| Formula | Space group | experiment | Functional | Remark | Result |
|---|---|---|---|---|---|
| Cs12Cr5O16F7 | R-3m | - | r²SCAN+U | - | formation energy -2.4 eV per atom |
| AgMnSbBr6 | Pnn2 | - | r²SCAN+U | - | net magnetic moment 0.0 μB per atom |
| FeOsCl₈ | P2/c | - | r²SCAN+U+rVV10 | - | net magnetic moment 0.0 μB per atom |
| TlCuTe | Pnma | - | r²SCAN | - | net magnetic moment 0.0 μB per atom |
| Co₂(PO₄)Cl | I4₁/amd | - | r²SCAN+U+rVV10 | - | largest altermagnetic splitting 0.31 eV; mean altermagnetic splitting 0.045 eV; lead of the best altermagnetic order over the best other 5.1 meV per magnetic atom |
| Li₂NiPtO₄ | P2/m | - | r²SCAN+U | - | formation energy -1.5 eV per atom |
| NaLiCl₂ | P4̄n2 | - | r²SCAN+rVV10 | - | density 2.06 g/cm³; cohesive energy 3.40 eV/atom |
| NaAuTe₂O₈ | C2/m | - | r²SCAN | - | net magnetic moment 0.0 μB per atom |
| alpha-eucryptite (LiAlSiO4) | R3 | - | r²SCAN | - | calculated band gap 5.9 eV |
| NaFe4Au3O12 | Cc | - | r²SCAN | - | net magnetic moment 0.0 μB per atom |
| LiWCl₆ | R3 | - | r²SCAN | - | volume 25 Å³ per atom |
| Li₃Sr₄As₃F₂ | R3m | - | r²SCAN | - | volume 22 Å³ per atom |
| Li17Sn2Ge | R-3m | - | r²SCAN | - | net magnetic moment 0.0 μB per atom |
| Ca₂VO₄ | I4₁/acd | - | r²SCAN+U | - | density 3.90 g/cm³ |
| BaSi3P4Se | I212121 | - | r²SCAN+rVV10 | - | net magnetic moment 0.0 μB per atom |
| Au₂Ti₄N₃ | P3̄m1 | - | r²SCAN | - | volume 12 Å³ per atom |
| LuCo2 | I41/amd | - | r²SCAN | - | net magnetic moment 0.8 μB per atom |
| Nd₂Ru₃Si₃ | P4/nmm | - | r²SCAN | - | shear modulus 63.5 GPa; Young's modulus 159 GPa |
| Ni₂CoTeO₆ | R3̄ | - | r²SCAN | - | volume 10 Å³ per atom |
| LiCo₂O₄ | P2/m | - | r²SCANh | - | volume 9 Å³ per atom |
| Li₂MnTeSe | I2₁2₁2₁ | - | HSE | - | volume 24 Å³ per atom |
| ZrV₂H₂ | I4̄ | - | GGA-PBE | - | bulk modulus 158 GPa |
| CsLiWS4 | I-4 | - | HSE | - | calculated band gap 2.8 eV |
| Li₄Ni₂Cr₃O₉ | C2 | - | r²SCAN+U | - | density 4.80 g/cm³; energy above competing phases 39 meV/atom; states at Fermi level 0.39 per eV per atom |
| MnPdF₆ | P312 | - | r²SCAN+U | the magnetic order is undecided | largest atomic moment 2.54 μB; magnetisation 0.49 T; lead of parallel spins over the best other order 0.0 meV per magnetic atom |
| EuAg₂Si₂ | I4/mmm | - | r²SCAN | - | shear modulus 50.4 GPa; Young's modulus 126 GPa |
| calcium metaborate | Ama2 | CaB2O4 (calciborite, Pccn): density = 2.87 g/cm³ (single crystal, X-ray density, X-ray diffraction) | r²SCAN | - | density 3.32 g/cm³; cohesive energy 6.58 eV/atom |
| Mg3Au | P42/mnm | - | r²SCAN | - | density 5.03 g/cm³; energy above competing phases 87 meV/atom; cohesive energy 2.49 eV/atom; states at Fermi level 0.31 per eV per atom |
| Ba₃SiO₄I₂ | P1̄ | - | GGA-PBE | - | calculated least direct gap 4.02 eV |
| K₂MnVF₆ | R3̄ | - | r²SCAN+rVV10 | - | density 3.54 g/cm³; energy above competing phases 1 meV/atom; cohesive energy 4.63 eV/atom |
| cubic cesium tin chloride | - | - | GGA-PBE | - | net magnetic moment 0.0 μB per atom |
| GdAuSb | P6₃/mmc | - | r²SCAN | - | net magnetic moment 0.0 μB per atom |